With GGA-PBEsol, we obtain for Tl2PBr [P4/mmm] (on the lattice of Sc2PBr) a N(E) within ~0.2 eV of EF of 0.333 states/eV per atom and a ⟨vF⟩ of 7.808 10⁵ m/s.